r²SCAN+rVV10 predicts that Br2Hg in P-3m1 has a hydrostatic pressure coefficient of the energy gap of -29.8 meV/GPa, a calculated dE_g/d ln V of 0.58 eV, a calculated change in the smallest direct energy gap per unit volumetric strain of -0.91 eV and a modulus of hydrostatic compression of 19.5 GPa.
r2SCAN predicts that Ca2Ir2Mn in C2/c has a magnitude of the Mn spin magnetic moment with spin-orbit coupling of 3.62 μ_B and a total spin mag. moment incl. SO coupling of 0.30 μB per formula unit.